Computed values

LaRhSiN in P4/nmm; r²SCAN+SOC; density of states within about 0.2 eV of the Fermi level 0.331 states/eV per atom
Ba4SSe3 in R-3m, neutral Se vacancy (site 2 of 2), 32-atom cell, from the pure elements; AM05 (remark: doubtful: it includes the strain energy of another functional's geometry); defect formation energy 4.42 eV